Calculated properties

Q: What does r2SCAN meta-GGA give for the (1 0 0) face of BaMo$_2$O$_5$ (P2/m) (slab: large)?
A: The E$_{ad}$ of H using r²SCAN is -0.78 eV, the E$_{ad}$ of N using r²SCAN is -1.13 eV and the E$_{ads}$(H) − E$_{ads}$(N) (r2SCAN) is 0.35 eV.

Task: estimate the r2SCAN meta-GGA result for Cu6Au3Be2Zn4 (I4/mmm).
Answer: net magnetic moment μ 0.00 Bohr magnetons per atom

Q: What does derived from HSE06, and from the study of doping limits (r2SCAN, against HSE06's band edges) give for KSrSiTe3 (Cmcm)?
A: The energy difference between the n-type and p-type doping limits is 0.68 eV.

Task: estimate the HSE06 hybrid DFT result for NaLi$_2$Gd$_2$AlSi$_2$O$_8$F$_4$ (Ibca).
Answer: cell volume per atom 11.0 Å3/atom

Task: estimate the an optimally tuned hybrid (PBE-based) result for InPO$_4$ (I4$_1$/amd).
Answer: tuned short-range Hartree–Fock exchange fraction 31.4 % and ⟨r²⟩ − ⟨r⟩² of the Wannier function used for tuning 0.87 Å²

Q: What does r2SCAN+rVV10 give for KSc$_4$O$_2$N$_3$ (R-3m)?
A: The calculated smallest direct band-gap energy E$_g$,dir is 2.10 eV.

Q: What does r2SCAN meta-GGA give for the (10-17) face of SnGeTeS (P6$_3$mc) (remark: may be polar)?
A: The specific surface energy is 0.30 J/m².

Q: What does r2SCAN+rVV10 give for Sr$_2$YS$_3$ (I4/mmm)?
A: The net magnetic moment μ is 0.00 Bohr magnetons per atom.

Task: estimate the DD-RSH-CAM with spin-orbit coupling result for InAl2P3 (Cc).
Answer: calculated electronic band gap 2.43 eV

Task: estimate the a search for surface states (r2SCAN) result for IrS$_2$ (Pnma) (remark: may differ on a face or cut of like energy).
Answer: calculated part of the energy gap E$_g$ taken up by surface states 0.61 eV

Task: estimate the r2SCAN+U, scaled to measurement result for BaCaCdGa$_2$GeO$_8$ (Pc).
Answer: r²SCAN+U emission energy E$_{em}$ of Mn²⁺ 2.28 eV

Q: What does r2SCAN meta-GGA give for Pt$_3$Ga$_5$Ge (P3m1)?
A: The ΔE$_f$ is -0.58 eV atom⁻¹.